DFT results

Task: estimate the PET-OMAD-S+D3(BJ) (machine-learned potential) result for TiBa3O5 (I4/mcm, No. 140) (+0.5% biaxial strain in the (110) plane).
Answer: cell volume per atom 16.8 Å³/atom

Task: estimate the PBEsol result for TiTaHfO6 (Imm2, No. 44).
Answer: cell volume per atom 10.0 Å³/atom

Task: estimate the PBEsol result for WNb2Zr3N6 (Cmmm, No. 65).
Answer: density of states within about 0.4 eV of the Fermi energy 0.452 states/eV per atom

Q: What does r2SCAN give for Al4Ga3InN8 (Cm, No. 8)?
A: The m_e* is 0.25 m_e.

Q: What does PBEsol+D3(BJ) give for a sheet of BiSbS3 (+6% biaxial strain in its plane) (remark: doubtful)?
A: The conduction band minimum below the vacuum level is 5.93 eV.

Q: What does PET-MAD-S 1.6 (machine-learned potential) give for AlGaP2 (R3m, No. 160) (-2.25% biaxial strain in the (11-20) plane)?
A: The cell volume per atom is 19.7 Å³/atom.

Task: estimate the HSEsol result for a freestanding sheet of indium(I) iodide (InI) (-1.6% biaxial strain in its plane).
Answer: theoretical band gap 2.54 eV

Q: What does PBE give for NbTa2TiC4 (P2/m, No. 10) (+0.8% uniaxial strain along [010])?
A: The density of states within about 0.2 eV of the Fermi energy is 0.330 states/eV per atom, the strain-induced change in total energy is 1.120 meV/atom and the σ_uniaxial (tensile > 0) is 4.014 GPa.